Formula  Symmetry  Case  Method  Remark  Result  measured
Cd2SnSeTe2  Immm  -  PET-OMat-S (machine-learned potential)  -  modulus of rigidity (Hill average) 20.67 GPa; Young's modulus (Voigt–Reuss–Hill average) 53.99 GPa; ν_VRH 0.306; longitudinal sound speed in the polycrystalline material 3.339 km s⁻¹; speed of sound (shear waves, polycrystal) 1.766 km s⁻¹; Debye characteristic temperature from elastic data 192.9 K  -
MoCr4In  F-43m  on the lattice of MoCr4Al  PET-OMat-S (machine-learned potential)  -  modulus of rigidity (Hill average) 106.8 GPa; Young's modulus (Voigt–Reuss–Hill average) 282.7 GPa; elastic stiffness c11 393.7 GPa; elastic stiffness c12 202.7 GPa; elastic stiffness c44 115.1 GPa; ν_VRH 0.323  -
Fe7Ni  Pmmm  -  EAM (force field)  -  modulus of rigidity (Hill average) 77.08 GPa; Young's modulus (Voigt–Reuss–Hill average) 203.9 GPa; ν_VRH 0.323; longitudinal sound speed in the polycrystalline material 6.011 km s⁻¹; speed of sound (shear waves, polycrystal) 3.076 km s⁻¹; Debye characteristic temperature from elastic data 455.1 K  -
Fe3Ni2  R-3m  -  EAM (force field)  -  modulus of rigidity (Hill average) 44.32 GPa; Young's modulus (Voigt–Reuss–Hill average) 119.4 GPa; ν_VRH 0.347; longitudinal sound speed in the polycrystalline material 4.776 km s⁻¹; speed of sound (shear waves, polycrystal) 2.311 km s⁻¹; Debye characteristic temperature from elastic data 343.6 K  Fe0.60Ni0.40 (alloy, Fm-3m): shear modulus 72 GPa (paramagnetic-state modulus)
silver zinc tin sulfide  P-42c  -  MACE-MPA-0 (machine-learned potential)  -  modulus of rigidity (Hill average) 15.06 GPa; Young's modulus (Voigt–Reuss–Hill average) 41.11 GPa; elastic stiffness c11 62.74 GPa; elastic stiffness c12 47.77 GPa; elastic stiffness c13 45.32 GPa; elastic stiffness c33 56.76 GPa  -
RuNiCo4  C2/m  -  SevenNet-l3i5 (machine-learned potential)  -  modulus of rigidity (Hill average) 92.67 GPa; Young's modulus (Voigt–Reuss–Hill average) 240.4 GPa; ν_VRH 0.297; longitudinal sound speed in the polycrystalline material 5.935 km s⁻¹; speed of sound (shear waves, polycrystal) 3.190 km s⁻¹; Debye characteristic temperature from elastic data 462.9 K  -
Pd2CuGe  Fm-3m  -  SevenNet-l3i5 (machine-learned potential)  -  modulus of rigidity (Hill average) 14.83 GPa; Young's modulus (Voigt–Reuss–Hill average) 43.03 GPa; elastic stiffness c11 145.8 GPa; elastic stiffness c12 144.8 GPa; elastic stiffness c44 46.95 GPa; ν_VRH 0.451  -
FeCoF6  R-3  -  CHGNet 0.3.0 (machine-learned potential)  -  modulus of rigidity (Hill average) 21.66 GPa; Young's modulus (Voigt–Reuss–Hill average) 52.39 GPa; elastic stiffness c11 53.55 GPa; elastic stiffness c12 3.47 GPa; elastic stiffness c13 25.56 GPa; elastic stiffness c33 69.52 GPa  -
InMn2Rh3  P4/mmm  -  PET-OMat-S (machine-learned potential)  -  modulus of rigidity (Hill average) 70.66 GPa; Young's modulus (Voigt–Reuss–Hill average) 183.9 GPa; elastic stiffness c11 224.9 GPa; elastic stiffness c12 112.3 GPa; elastic stiffness c13 123.7 GPa; elastic stiffness c33 217.4 GPa  -
SrSnS3  Pm-3m  -  MACE-MPA-0 (machine-learned potential)  -  modulus of rigidity (Hill average) 24.92 GPa; Young's modulus (Voigt–Reuss–Hill average) 65.67 GPa; elastic stiffness c11 113.8 GPa; elastic stiffness c12 33.12 GPa; elastic stiffness c44 17.86 GPa; ν_VRH 0.318  -
Cd3Hg2ZnS6  P3m1  -  Stillinger-Weber (force field)  -  modulus of rigidity (Hill average) 34.31 GPa; Young's modulus (Voigt–Reuss–Hill average) 88.50 GPa; elastic stiffness c11 119.5 GPa; elastic stiffness c12 46.88 GPa; elastic stiffness c13 43.61 GPa; elastic stiffness c33 124.0 GPa  -
C6H17PN2O5  P-1  -  rVV10  doubtful: the cell isn't fully relaxed  modulus of rigidity (Hill average) 8.70 GPa; Young's modulus (Voigt–Reuss–Hill average) 22.89 GPa; ν_VRH 0.316  -
Y3InN  Pm-3m  -  r2SCAN meta-GGA  -  modulus of rigidity (Hill average) 69.91 GPa; Young's modulus (Voigt–Reuss–Hill average) 167.5 GPa; elastic stiffness c11 186.2 GPa; elastic stiffness c12 45.37 GPa; elastic stiffness c44 69.55 GPa; ν_VRH 0.198  -
ordered Sn0.125Si0.875  P-4m2  on the lattice of GeSi7  r2SCAN meta-GGA  -  modulus of rigidity (Hill average) 61.62 GPa; Young's modulus (Voigt–Reuss–Hill average) 156.4 GPa; elastic stiffness c11 204.6 GPa; elastic stiffness c12 52.12 GPa; elastic stiffness c13 82.51 GPa  -
LiCuBi2O2S2  P-4m2  -  rev-vdW-DF2  -  modulus of rigidity (Hill average) 39.24 GPa; Young's modulus (Voigt–Reuss–Hill average) 101.5 GPa; elastic stiffness c11 152.5 GPa; elastic stiffness c12 66.77 GPa; elastic stiffness c13 55.17 GPa  -
Cs2PdO2  Immm  -  BEEF-vdW  -  modulus of rigidity (Hill average) 18.84 GPa; Young's modulus (Voigt–Reuss–Hill average) 49.48 GPa; ν_VRH 0.313; longitudinal sound speed in the polycrystalline material 3.340 km s⁻¹; speed of sound (shear waves, polycrystal) 1.743 km s⁻¹  -
Zr2Sn  Pnma  -  PET-MAD-S 1.6 (machine-learned potential)  -  modulus of rigidity (Hill average) 45.92 GPa; Young's modulus (Voigt–Reuss–Hill average) 120.3 GPa; energy difference ΔE with respect to the I4/mcm phase -36.49 meV per atom; ν_VRH 0.309; longitudinal sound speed in the polycrystalline material 4.730 km s⁻¹; speed of sound (shear waves, polycrystal) 2.485 km s⁻¹  -
Sc5P4Sb  R-3m  -  SevenNet-l3i5 (machine-learned potential)  -  modulus of rigidity (Hill average) 32.23 GPa; Young's modulus (Voigt–Reuss–Hill average) 86.34 GPa; elastic stiffness c11 130.2 GPa; elastic stiffness c12 69.76 GPa; elastic stiffness c13 69.80 GPa; elastic stiffness c33 127.8 GPa  -
CrTa4VB6  P2/m  -  MACE-MPA-0 (machine-learned potential)  -  modulus of rigidity (Hill average) 168.5 GPa; Young's modulus (Voigt–Reuss–Hill average) 424.4 GPa; ν_VRH 0.260; longitudinal sound speed in the polycrystalline material 6.874 km s⁻¹; speed of sound (shear waves, polycrystal) 3.917 km s⁻¹; Debye characteristic temperature from elastic data 578.7 K  -
CdHg2Zn2Se5  R3m  -  r2SCAN meta-GGA  -  modulus of rigidity (Hill average) 17.85 GPa; Young's modulus (Voigt–Reuss–Hill average) 48.29 GPa; elastic stiffness c11 76.31 GPa; elastic stiffness c12 42.00 GPa; elastic stiffness c13 38.85 GPa  -
TiV3C2N2  P-6m2  -  PET-OMat-S (machine-learned potential)  -  modulus of rigidity (Hill average) 169.3 GPa; Young's modulus (Voigt–Reuss–Hill average) 426.0 GPa; elastic stiffness c11 484.7 GPa; elastic stiffness c12 129.9 GPa; elastic stiffness c13 203.4 GPa; elastic stiffness c33 654.0 GPa  -
RbY2TlSe4  P-6m2  -  MACE-MPA-0 (machine-learned potential)  -  modulus of rigidity (Hill average) 20.37 GPa; Young's modulus (Voigt–Reuss–Hill average) 51.13 GPa; elastic stiffness c11 64.74 GPa; elastic stiffness c12 20.19 GPa; elastic stiffness c13 20.10 GPa; elastic stiffness c33 63.03 GPa  -
Ag3AuS2  R32  -  MACE-MPA-0 (machine-learned potential)  -  modulus of rigidity (Hill average) 2.64 GPa; Young's modulus (Voigt–Reuss–Hill average) 7.73 GPa; elastic stiffness c11 46.97 GPa; elastic stiffness c12 35.76 GPa; elastic stiffness c13 30.32 GPa; elastic stiffness c33 32.43 GPa  -
YCrPt6  P4/mmm  -  PET-OMat-S (machine-learned potential)  -  modulus of rigidity (Hill average) 72.58 GPa; Young's modulus (Voigt–Reuss–Hill average) 191.4 GPa; elastic stiffness c11 239.6 GPa; elastic stiffness c12 150.9 GPa; elastic stiffness c13 137.9 GPa; elastic stiffness c33 249.1 GPa  -
Y4Pb5Ge  C2/m  -  PET-MAD-S 1.6 (machine-learned potential)  -  modulus of rigidity (Hill average) 14.89 GPa; Young's modulus (Voigt–Reuss–Hill average) 40.99 GPa; ν_VRH 0.377; longitudinal sound speed in the polycrystalline material 2.955 km s⁻¹; speed of sound (shear waves, polycrystal) 1.315 km s⁻¹; Debye characteristic temperature from elastic data 145.1 K  -
CoNiPd2  P-6m2  -  EAM (force field)  -  modulus of rigidity (Hill average) 50.01 GPa; Young's modulus (Voigt–Reuss–Hill average) 136.2 GPa; elastic stiffness c11 253.3 GPa; elastic stiffness c12 149.8 GPa; elastic stiffness c13 108.4 GPa; elastic stiffness c33 244.3 GPa  -
Cd4SeSTe2  Aem2  -  Stillinger-Weber (force field)  -  modulus of rigidity (Hill average) 26.04 GPa; Young's modulus (Voigt–Reuss–Hill average) 66.33 GPa; ν_VRH 0.274; longitudinal sound speed in the polycrystalline material 3.841 km s⁻¹; speed of sound (shear waves, polycrystal) 2.144 km s⁻¹; Debye characteristic temperature from elastic data 229.0 K  -
Ba3Al3CdAu4  Cm  -  PET-MAD-S 1.6 (machine-learned potential)  -  modulus of rigidity (Hill average) 19.66 GPa; Young's modulus (Voigt–Reuss–Hill average) 50.17 GPa; ν_VRH 0.276; longitudinal sound speed in the polycrystalline material 2.761 km s⁻¹; speed of sound (shear waves, polycrystal) 1.536 km s⁻¹; Debye characteristic temperature from elastic data 173.6 K  -
Cs2SnClBr5  I4mm  -  r2SCAN meta-GGA  -  modulus of rigidity (Hill average) 6.43 GPa; Young's modulus (Voigt–Reuss–Hill average) 16.23 GPa; elastic stiffness c11 21.12 GPa; elastic stiffness c12 4.75 GPa; elastic stiffness c13 8.28 GPa  -
ScBi2FeO6  R-3  -  MACE-MPA-0 (machine-learned potential)  -  modulus of rigidity (Hill average) 51.53 GPa; Young's modulus (Voigt–Reuss–Hill average) 131.3 GPa; elastic stiffness c11 221.2 GPa; elastic stiffness c12 108.2 GPa; elastic stiffness c13 35.92 GPa; elastic stiffness c33 129.3 GPa  -
Hf2BiAs  R-3m  -  PET-MAD-S 1.6 (machine-learned potential)  -  modulus of rigidity (Hill average) 42.28 GPa; Young's modulus (Voigt–Reuss–Hill average) 111.0 GPa; elastic stiffness c11 148.5 GPa; elastic stiffness c12 58.27 GPa; elastic stiffness c13 81.95 GPa; elastic stiffness c33 152.5 GPa  -
LN  R-3c  on the lattice of LiUO3  SevenNet-l3i5 (machine-learned potential)  -  modulus of rigidity (Hill average) 71.67 GPa; Young's modulus (Voigt–Reuss–Hill average) 154.8 GPa; elastic stiffness c11 125.0 GPa; elastic stiffness c12 -5.14 GPa; elastic stiffness c13 38.06 GPa; elastic stiffness c33 198.4 GPa  unstrained LiNbO3 (R3c): shear modulus 68 GPa, Young's modulus 170 GPa